tetragonal ordered CdSe0.5S0.5 (space group P-4m2), 3 + 3 superlattice by PET-OMat-S (machine-learned potential) -> lattice thermal conductivity perpendicular to the c axis at room temperature 8.274 W/mK